DFT results

When the band of the Si-O stretch of OH bonded to Si (mixed with the motion of the slab's own bonds; 3 modes per cell) at the reacting site after the step O-HfCl3* + HCOOH → O-HfCl2(O2CH)* + HCl (earlier: HfCl4 binds at O-H and loses Cl as HCl) on α-cristobalite SiO2(101) with 4.9 single silanols per nm² (1.6 nm² cell) is calculated with r2SCAN+rVV10 (remark: the product may have lower forms), the ⟨d⟩ of the stretching bonds is 1.619 Å, the Cartesian interatomic force constant along the bond is 28.0 eV/Å² and the band composition (share of the assigned motion) is 73 %.